Simulation summary

DFT-HSE06 run on m-zirconia, Ga_{Zr}-Nb_{Zr}, charge +1, spin 1/2, about C1 symmetry, nucleus: Zr with 7 O at 2.04 to 2.31 Å, 2.31 Å from the atom with the most spin (remark: a lower, rearranged state exists; the isotropic part lacks core polarization) finished: axial ⁹¹Zr hyperfine coupling b (A∥ = a + 2b) = 0.59 MHz